First-principles data

## rhombohedral Ga2Zn2Au2Ca (space group No. 166)
r2SCAN results
number of electrons in occupied 5d states per Au atom: 9.6
DOS-weighted average of E − E_F over occupied Au 5d states: -5.42 eV
number of electrons in occupied 3d states per Zn atom: 10
DOS-weighted average of E − E_F over occupied Zn 3d states: -7.58 eV
number of electrons in occupied 4s states per Ga atom: 1.5
DOS-weighted average of E − E_F over occupied Ga 4s states: -6.53 eV

## AuCu3-type uranium trialuminide
r2SCAN results
C_abs/V of a small sphere in water (400–700 nm): 14 μm²/μm³
C_abs/V of a small sphere in water (700–1350 nm): 5.1 μm²/μm³

## tetragonal ZnPt5Ni2Y2 (space group No. 127)
r2SCAN results
magnetization: 0.047 T
spin polarization at the Fermi level: -32 %

## monoclinic KRb5F6 (space group No. 12)
HSE06 results
theoretical E_g: 7.72 eV

## monoclinic Rh2Ni3Co (space group No. 12)
r2SCAN results
net spin moment: 1.02 μB/atom

## monoclinic GaCa2SbO6 (space group No. 14)
r2SCAN results
Bader partial charge averaged over Ca sites: 1.61 e
Bader partial charge averaged over Ga sites: 2.04 e
Bader partial charge averaged over Sb sites: 3.05 e
Bader partial charge averaged over O sites: -1.38 e

## Ba2CoCl6 (space group P21/c)
r2SCAN+U+rVV10 results
average Bader volume per Ba atom: 25.6 Å³
average Bader volume per Co atom: 10.6 Å³
average Bader volume per Cl atom: 28.6 Å³

## monoclinic Co2GeAs (space group No. 14)
r2SCAN results
E_f: -0.17 eV per atom

## tetragonal Mo4Ta5Hf (space group No. 123)
r2SCAN results
PDOS(E_F) of hafnium 5d orbitals per eV per atom of Hf: 1.06
PDOS(E_F) of tantalum 5d orbitals per eV per atom of Ta: 0.71
PDOS(E_F) of molybdenum 4d orbitals per eV per atom of Mo: 0.73

## RaPdO2 (space group Cmcm)
HSE06 results
theoretical E_g: 2.36 eV

## trigonal ordered Hf0.25Ti0.75P (space group No. 156)
r2SCAN results
minimum Ti–P interatomic distance: 2.44 angstrom
minimum Hf–P interatomic distance: 2.55 angstrom

## triclinic C4H5O4NS (space group No. 2)
r2SCAN+rVV10 results
number of electrons in occupied 2p states per N atom: 4.0
band center ε_2p − E_VBM of occupied N states: -5.30 eV
number of electrons in occupied 3p states per S atom: 1.4
band center ε_3p − E_VBM of occupied S states: -7.45 eV

## monoclinic RaNaBO3 (space group No. 12)
r2SCAN results
energy offset between the first and second valence bands: 0.03 eV

## rhombohedral PdMnS2 (space group No. 166)
r2SCAN results
net spin moment: 0.00 μB/atom

## rhombohedral SnRb2Te3O12 (space group No. 166)
r2SCAN results
V_zz(Te): -17.4 ×10²¹ V/m²
Te-site field-gradient asymmetry parameter: 0.26

## rhombohedral antimony trisulfate (space group No. 167)
r2SCAN results
E_f: -1.37 eV per atom
experiment: Sb2(SO4)3 (P21/c): formation enthalpy = -574.2 kcal/mol (298 K)

## HgAsP (space group P-1)
r2SCAN+rVV10 results
theoretical E_g: 0.00 eV

## orthorhombic Rb3EuB2O6 (space group No. 58)
r2SCAN results
europium site moment: 6.01 μ_B

## cubic aluminum trifluoride (space group No. 204)
r2SCAN results
V_zz(Al): -0.026 ×10²¹ V/m²
Al-site field-gradient asymmetry parameter: 0.00
Al NQCC (absolute value): 0.091 MHz
position of the highest-frequency peak in the aluminum NQR spectrum: 0.027 MHz
V_zz(F): 12.2 ×10²¹ V/m²
F-site field-gradient asymmetry parameter: 0.07

## cubic InBiBa2O6 (space group No. 201)
r2SCAN results
E_above_hull: 0.0 meV/atom
cohesion energy: 4.72 eV per atom
mass density: 7.60 g/cm^3
SOC-corrected formation energy: -2.089 eV per atom

## cubic InNiCoTi (space group No. 216)
r2SCAN results
PDOS(E_F) of titanium 3d orbitals per eV per atom of Ti: 0.55
PDOS(E_F) of cobalt 3d orbitals per eV per atom of Co: 0.099
PDOS(E_F) of nickel 3d orbitals per eV per atom of Ni: 0.21
PDOS(E_F) of indium 5s orbitals per eV per atom of In: 0.006
PDOS(E_F) of indium 5p orbitals per eV per atom of In: 0.11

## rhombohedral IrCo2Sc4 (space group No. 166)
r2SCAN results
V/N: 17.7 Å³ per atom

## IrIn3F (space group Cmmm)
r2SCAN+rVV10 results
E_f: -0.82 eV per atom

## trigonal LiRbTeCl6 (space group No. 149)
r2SCAN shifted to the HSE06 gap + SOC results
n_∞: 1.92
electronic part of the relative permittivity (ε_el): 3.70
n(589 nm): 2.03
long-wavelength refractive-index anisotropy: 0.022
Δn(589 nm): 0.031
Abbe coefficient: 11